Calculated properties

(101)-oriented α-cristobalite SiO2 with a single-silanol surface concentration of 4.9 × 10¹⁴ cm⁻², C atom (in C12H29O4Zr; bonded to H, O and 2 C; C-O 1.46 Å, C-C 1.51 Å) of reacted Zr(OiPr)4 (turned into C12H29O4Zr (with H from the slab, on O)), coverage 0.61 × 10¹⁴ cm⁻² by PBEsol ΔSCF on r²SCAN+rVV10 geometries (remark: its lab check passed, but had no case like this; other products may be lower) => binding energy E_b of the carbon 1s level with respect to the vacuum level of the surface without adsorbates (calibrated to one measured line) 291.96 eV
fluorinated monoclinic HfO2(-111), with 18.3 F per nm², C atom (bonded to 3 H and C; 1.9 Å above the adsorbate-free surface's top heavy atom) of intact adsorbed ZnEt2, coverage 0.76 per nm² by PBEsol ΔSCF on r²SCAN+rVV10 geometries (remark: its lab check passed, but had no case like this; the surface is metastable, as it has a lower form; a bond of the surface opens) => binding energy E_b of the carbon 1s level with respect to the vacuum level of the surface without adsorbates (calibrated to one measured line) 289.85 eV